a short-circuited W(110)/Hf0.5Zr0.5O2(001)/W(110) capacitor with a polar Pca2_1 film (8 cation planes thick, ordered alloy, bcc W strained to fit the film, abrupt single-domain model, polarization counted from cubic fluorite, with Hf in place of all the outermost cations at its top interface, polarized away from the top interface, at the interface that the polarization points away from) was studied in r2SCAN+rVV10 (remark: not checked against measurements), where its surface density of contacts between the film's O and the electrode's W equals 18.9 per nm², its shortest contact distance between film O and electrode W atoms equals 2.06 Å, its mean separation of film O and electrode W atoms in contact across the interface equals 2.18 Å, its surface density of contacts between the film's Hf and the electrode's W equals 27.8 per nm², its shortest contact distance between film Hf and electrode W atoms equals 2.93 Å and its mean separation of film Hf and electrode W atoms in contact across the interface equals 3.44 Å.